DFT results

| crystal | symmetry | system | observed | functional | remark | formation energy [eV per atom] |
|---|---|---|---|---|---|---|
| tetragonal SrAu2Sn2 | P4/nmm | - | - | rMS-RPBEl | doubtful: it includes the strain energy of another functional's geometry | -0.63 |
| trigonal barium metatantalate | P-31m | - | - | r²SCAN | - | -3.29 |
| Ni6AgBi | P4/mmm | - | - | LDA | - | 0.17 |
| triclinic SrAu2SnSe3S | P1 | - | - | r²SCAN | - | -0.78 |
| rhombohedral Hf3Ti4N7 | R3m | - | - | r²SCAN | - | -1.89 |
| tetragonal Co2ZnAl3 | P4/mmm | - | - | HSE06 | doubtful: it includes the strain energy of another functional's geometry | -0.33 |
| tetragonal Be2CuGaS4 | I-42m | - | - | HSE06 | - | -0.92 |
| monoclinic Sc2Zr2N3 | C2/m | - | - | SevenNet-0 (machine-learned potential) | - | -1.63 |
| tetragonal Ca4ZnAl | P4/mmm | - | - | OFR2 | doubtful: it includes the strain energy of another functional's geometry | -0.15 |
| NbMoPt4 | Pmmm | - | - | WC | doubtful: it includes the strain energy of another functional's geometry | -0.57 |
| TiSnPtS6 | Cm | sheet, 1 layer | - | r2SCAN+rVV10 | - | -0.80 |
| Sn4OF6 | P212121 | - | - | LAK | doubtful: it includes the strain energy of another functional's geometry | -2.37 |
| orthorhombic SnGe6Se2S3Te2 | Imm2 | - | - | r²SCAN | - | -0.12 |
| rhombohedral Hf2TiTe6 | R-3 | ultrathin sheet, 1L | - | rMS-RPBEl | doubtful: it includes the strain energy of another functional's geometry | -0.82 |
| orthorhombic MgTa2Se3S | Pmn2_1 | - | - | PET-MAD-S 1.6+D3(BJ) (machine-learned potential) | - | -1.16 |
| cubic dinickel boride | Fm-3m | - | Ni2B (tetragonal, I4/mcm): formation enthalpy = -63.8 kJ/mol (298 K) | PBEsol | - | -0.28 |